DFT results

DFT (PBEsol) predicts that BaCu₂InSe₃S in Cm, No. 8 has a volume of 23.7 Å³ per atom.